We ran at 0 K, r²SCAN on verneite (Na₂Ca₃Al₂F₁₄) and found that its largest clamped Pockels coefficient r is 0.33 pm/V, its largest clamped n³r is 0.90 pm/V and its clamped n³r over the permittivity along the field in the best direction is 0.13 pm/V.

When AgGaSiTe₄ (No. 82) is calculated with at 0 K, r²SCAN+rVV10, the largest clamped Pockels coefficient r is 6.70 pm/V, the largest clamped n³r is 179.2 pm/V and the clamped n³r over the permittivity along the field in the best direction is 16.42 pm/V.

We ran at 0 K, r²SCAN on Cd₆Ti₆TeO₂₀ (No. 1) and found that its largest clamped Pockels coefficient r is 26.12 pm/V, its clamped n³r over the permittivity along the field in the best direction is 7.19 pm/V and its largest clamped n³r is 317.7 pm/V.

We ran at 0 K, the Pockels tensor on InBF₄ (No. 62) and found that its largest clamped Pockels coefficient r is 0.00 pm/V, its largest clamped n³r over the permittivity along the field is 0.00 pm/V and its clamped n³r in the best direction is 0.0 pm/V.

When Cd₂PI (No. 122) is calculated with at 0 K, r²SCAN+rVV10, the largest clamped Pockels coefficient r is 10.28 pm/V, the clamped n³r in the best direction is 161.5 pm/V and the largest clamped n³r over the permittivity along the field is 14.61 pm/V.

We ran at 0 K, r²SCAN on AgZnNb₃O₉ (No. 9) and found that its largest clamped Pockels coefficient r is 40.63 pm/V, its clamped n³r in the best direction is 503.6 pm/V and its largest clamped n³r over the permittivity along the field is 8.31 pm/V.

When Sr₂SiSe₃S (No. 4) is calculated with at 0 K, r²SCAN+rVV10, the largest clamped Pockels coefficient r is 5.13 pm/V, the clamped n³r in the best direction is 57.6 pm/V and the largest clamped n³r over the permittivity along the field is 2.06 pm/V.

We ran at 0 K, r²SCAN on LaVN3 (P1) and found that its largest clamped Pockels coefficient r is 9.88 pm/V, its clamped n³r over the permittivity along the field in the best direction is 14.38 pm/V and its largest clamped n³r is 353.1 pm/V.

When TlIO₃ (No. 160) is calculated with at 0 K, r²SCAN, the largest clamped Pockels coefficient r is 4.63 pm/V, the clamped n³r in the best direction is 36.5 pm/V and the largest clamped n³r over the permittivity along the field is 2.92 pm/V.

When cation-ordered rock-salt Li₃NbO₄ is calculated with at 0 K, r²SCAN, the largest clamped Pockels coefficient r is 1.24 pm/V, the clamped n³r in the best direction is 8.8 pm/V and the largest clamped n³r over the permittivity along the field is 0.51 pm/V.

When NaZnScSe₃ (No. 160) is calculated with at 0 K, r²SCAN, the largest clamped Pockels coefficient r is 0.98 pm/V, the largest clamped n³r is 16.5 pm/V and the largest clamped n³r over the permittivity along the field is 1.25 pm/V.

When InAlSeS2 (Cmc21) is calculated with at 0 K, r²SCAN+rVV10, the largest clamped Pockels coefficient r is 2.40 pm/V, the largest clamped n³r is 28.6 pm/V and the clamped n³r over the permittivity along the field in the best direction is 2.35 pm/V.

When KBaNbO₄ (No. 62) is calculated with at 0 K, the Pockels tensor, the largest clamped Pockels coefficient r is 0.00 pm/V, the largest clamped n³r over the permittivity along the field is 0.00 pm/V and the clamped n³r in the best direction is 0.0 pm/V.

We ran at 0 K, r²SCAN+rVV10 on defect chalcopyrite HgGa₂Se₄ and found that its largest clamped Pockels coefficient r is 6.30 pm/V, its largest clamped n³r is 131.8 pm/V and its clamped n³r over the permittivity along the field in the best direction is 10.64 pm/V.

When Li₂HgSnTe₄ (No. 82) is calculated with at 0 K, r²SCAN+rVV10, the largest clamped Pockels coefficient r is 11.54 pm/V, the largest clamped n³r is 229.0 pm/V and the clamped n³r over the permittivity along the field in the best direction is 19.46 pm/V.

We ran at 0 K, PBEsol on BiPO4 (C2) and found that its largest clamped Pockels coefficient r is 24.19 pm/V, its largest clamped n³r is 215.5 pm/V and its largest clamped n³r over the permittivity along the field is 9.71 pm/V.